Computed values

1. N on Si's site with added H near the interface of nitrided SiO2 on Si(001), at a depth of 4.2 Å in the Si from interface 1: r2SCAN meta-GGA (remark: one site in one model; this method missed its lab check) Si-H bond distance, charge state 0 1.478 Å, harmonic Si-H stretch wavenumber, charge state 0 2250 cm⁻¹, anharmonic Si-H stretch wavenumber, charge state 0 2175 cm⁻¹, harmonic Si-D stretch wavenumber at charge state 0 1619 cm⁻¹, Si-D local vibrational mode (LVM) frequency with anharmonic correction, charge state 0 1580 cm⁻¹